Calculated properties

Crystal & System & Functional & Au-F separation at the saddle point (bond formed in the reaction) [angstrom] & Gold-fluorine distance in the transition-state geometry, for the bond that breaks [angstrom] & ν_imag of the transition state (lower bound) [1/cm] \\
\hline
Au(111) with 0.9×10¹⁴ cm⁻² F adsorbed on the terrace & etch step *AuF2 + *F → AuF3(g) (the Au is an adatom, and takes F from the terrace), cell area 1.16 nm² & r²SCAN+rVV10 & 2.07 & 3.86 & 76 \\